Computed values

We ran r2SCAN on a V_Rh⁰ center in C15 CaRh₂ (supercell of 24 atoms, under calcium-rich conditions) and found that its formation energy is 0.78 eV.
We ran r²SCAN+rVV10 on a Mg_Sc⁰ center (site 1 of 2) in Mg₃Sc₆O (No. 166) (40-atom supercell, referenced to the pure elements) and found that its formation energy is 0.50 eV.
When a Va_V⁰ center (site 3 of 4) in V₁₅Al (No. 221) (supercell of 32 atoms, under aluminum-rich conditions) is calculated with AM05 (remark: doubtful: it includes the strain energy of another functional's geometry), the formation energy is 3.01 eV.
We ran PBEsol on a Bi_Mg⁰ center in Na₃Mg₂BiO₆ (No. 12) (36-atom supercell, referenced to the pure elements) and found that its formation energy is 5.00 eV.
We ran MS-PBEl on a neutral Pt-on-Al antisite in MgPt6Al (P4/mmm) (32-atom cell, from the pure elements) (remark: doubtful: it includes the strain energy of another functional's geometry) and found that its formation energy is 3.59 eV.
When a V_Ti⁰ center (site 2 of 2) in Zr₂Ti₄MoN₇ (No. 2) (42-atom supercell, referenced to the pure elements) is calculated with HSE06 (remark: doubtful: it includes the strain energy of another functional's geometry), the formation energy is 2.44 eV.
When a V_Y⁰ center in YRuGa (No. 187) (36-atom supercell, referenced to the pure elements) is calculated with HSE06 (remark: doubtful: it includes the strain energy of another functional's geometry), the formation energy is 3.99 eV.
We ran r2SCAN on a V_O⁰ center (site 4 of 7) in ThTa₂O₇ (No. 2) (40-atom supercell, referenced to the pure elements) and found that its formation energy is 6.13 eV.